Calculated properties

CCSD(T)//ωB97X-D3(BJ) predicts that the gas-phase dissociation RuCpEt → RuEt + Cp (remark: not checked against measurements; some of this molecule's thresholds have a large triples correction; a species has a lower, rearranged form) has a bond dissociation energy D_0 of 4.60 eV.
rev-vdW-DF2 gives an ordered monolayer of the alkyne C20H38 (R-C≡CH → RCC* + ½ H2, R = octadecyl) on (0001) face of bare cobalt (5.44 molecules/nm², 2 per cell) (remark: this kind of calculation missed its lab check; such tilts were far too large) an avg. tail tilt vs. surface normal of 17 degrees.
HISS gives the hydrogen-carbon pair (Hᵢ–C_{O}) in β-Ga₂O₃ (at the O site with 3 Ga neighbors (average distance 1.91 Å), spin moment 1 μB in the 0 charge state and 0 μB in the -1 charge state) (remark: one charge is never the lowest (negative U); such values missed their lab check) a FWHM at 0 K of the luminescence from electron capture by a centre of charge 0 of 0.58 eV.
HSE06-D3(BJ)//r2SCAN+rVV10 gives the etch reaction CuBr(s) + CO(g) → CuBr(CO)(g) of bulk CuBr crystal (F-43m) (remark: only r2SCAN+rVV10 has a lab check's verdict) a ΔE_overall per atom removed of 0.86 eV.
HSE gives a silver substitutional on tin in cassiterite (SnO₂) (spin-polarized, total moment 2 μB at charge state -1 and 1 μB at charge state -2) (remark: such values missed their lab check) a lattice relaxation energy in charge state -1, starting from the relaxed structure of charge state -2 of 0.85 eV, a Huang–Rhys factor on the q = -1 potential energy surface, starting from the q = -2 structure of 15, a ħΩ (charge -1, -1/-2 configuration coordinate) of 49 meV, a lattice relaxation energy in charge state -2, starting from the relaxed structure of charge state -1 of 0.89 eV, a Huang–Rhys factor on the q = -2 potential energy surface, starting from the q = -1 structure of 17 and a ħΩ (charge -2, -1/-2 configuration coordinate) of 46 meV.
DD-RSH-CAM predicts that tungsten in an interstitial position in Al₇BN₈ (#8) (alloy with an ordered atomic arrangement) (remark: this charge state isn't settled) has a nearest-neighbour W–N distance, charge state +6 of 1.77 angstrom, a nearest-neighbour W–N distance, charge state +5 of 1.76 angstrom, a nearest-neighbour W–N distance, charge state +2 of 1.95 angstrom, a nearest-neighbour W–B distance, charge state +1 of 1.90 angstrom, a nearest-neighbour W–B distance, charge state 0 of 1.84 angstrom and a nearest-neighbour W–B distance, charge state -1 of 1.85 angstrom.
ωB97M-V/SMD//B3LYP-D4 with no outer waters predicts that the [Ba(C₆H₅O₂)(H₂O)₈]⁺ cation in water (capped square antiprismatic, singlet, ligand bound by 1 phenolic O, protonated at phenolic O; ligand, in any protonation state: catecholate) has a Wiberg bond index between Ba and the ligand's phenolic O of 0.06, a lowest Ba–O(H2O) WBI of 0.03 and a maximum barium–water bond order (Wiberg) of 0.04.
PBEsol on r2SCAN geometries gives a recoiling N atom in BN (F-43m) (bonded to 4 B, 184-atom cell at 0 K, kicked along [1 0.08 0.09], 55° from pointing at a bonded neighbour, on a line that passes 0.5 Å from the N atom 3.6 Å ahead, one trajectory after a recoil of 29.7 eV) (remark: not checked against measurements) a stored energy E_stored of the displacement damage after structural relaxation of 14.84 eV.
HSE06 ΔSCF on r2SCAN geometries predicts that N on O's site next to a vacancy of O in rhombohedral LaAlO3 (R-3c) (charge +1, atom: O with 2 Al at 1.77 to 1.89 Å and 4 La at 2.55 to 2.90 Å, 3.8 Å from the defect) (remark: such values missed their lab check) has an O 1s XPS chemical shift relative to the defect-free host of 0.59 eV.
HISS gives the zirconium-zirconium pair (Zr_{Si}–Zr_{Si}) in α-quartz SiO₂ (#154) (overall spin moment 0 μB when the defect charge is 0, 1 μB when it is -1, metastable arrangement when it is 0) (remark: the same atoms are lower as another defect; the pair isn't bound at some charges; such values missed their lab check) a spectral width of the emission at T = 0 K (h⁺ capture, initial q = -1) of 0.65 eV.
r2SCAN on HSE06 geometries gives Ni on C's site in C (Fd-3m) (charge +1, spin 1/2, about C2v symmetry, nucleus: C with 4 C at 1.51 to 1.55 Å, 2.62 Å from the atom with the most spin, mean of 4 alike) a Voronoi spin population of the atom of 0.009 electrons.
rev-vdW-DF2 predicts that cleavage of iodine from surface-bound Al(CH₂CHCH₂)I₂, with Al(CH₂CHCH₂)I and I both staying adsorbed, on NiAl(100) terminated by aluminum (remark: this method puts whole depositions too far uphill) has a ΔrE for separately adsorbed species of -0.16 eV.
r2SCAN molecular dynamics predicts that the N primary knock-on atom (PKA) in Si₂N₂O (Si2N2O-type structure (a > b > c), 3 Si neighbours, 200 atoms, 0 K, knock-on launched ≈3° from [-100], 76° off the nearest bonded-neighbour direction, 0.2 Å impact parameter with the N atom 3.9 Å ahead, single 18.8 eV recoil) has a kinetic energy of the primary knock-on atom at 27.24 fs of 2.21 eV, a kinetic energy of the primary knock-on atom at 39.48 fs of 0.34 eV, a kinetic energy of the primary knock-on atom at 59.79 fs of 0.81 eV, a kinetic energy of the primary knock-on atom at 86.94 fs of 1.39 eV, a kinetic energy of the primary knock-on atom at 131.38 fs of 0.46 eV and a kinetic energy of the primary knock-on atom at 194.34 fs of 0.27 eV.
r²SCAN predicts that the 102 O atoms in amorphous In-Zn oxide (In:Zn = 5:1) (defect-free, quenched sample 3) (remark: not checked against measurements; a learned potential made the glass) has an initial-state O 1s XPS shift (std. dev. over atoms) of 0.34 eV, a minimum initial-state O 1s binding energy shift relative to the mean of -0.94 eV and a largest positive deviation of the initial-state O 1s core-electron binding energy (CEBE) from its mean over the atoms of 0.75 eV.
HSE gives Ga on As's site near the interface of pseudomorphic In0.5Ga0.5As on InP(001) (1.0 Å into the In0.5Ga0.5As from interface 1, at a site bonded to 1 Ga + 3 In) (remark: one site in one model; one charge is only metastable; not converged with the cell's size; this method missed its lab check) a trap energy ET − EV for the +2/+1 transition, with respect to the In₀.₅Ga₀.₅As valence band of -0.30 eV, a CTL (+2/+1) depth below the In₀.₅Ga₀.₅As CBM of 0.82 eV, a trap energy ET − EV for the +2/+1 transition, with respect to the InP valence band of 0.16 eV, a CTL (+2/+1) depth below the InP CBM of 1.16 eV, a trap energy ET − EV for the +1/0 transition, with respect to the In₀.₅Ga₀.₅As valence band of -0.09 eV and a CTL (+1/0) depth below the In₀.₅Ga₀.₅As CBM of 0.61 eV.
r2SCAN with HSE06 band edges gives a strontium substitutional on gallium in luzonite Ga₃AlAs₄ (#215) (chemically ordered alloy, growth conditions giving the lowest formation energy, Δμ(Sr) = -2.57 eV, Δμ(Ga) = -0.8 eV with respect to elemental Sr and Ga) (remark: not converged with the cell's size; the defect may not keep this charge in a larger cell; not checked against measurements) a ΔEf(q = +2) with the Fermi energy at the VBM of 3.73 eV and a ΔEf(q = +1) with the Fermi energy at the VBM of 3.20 eV.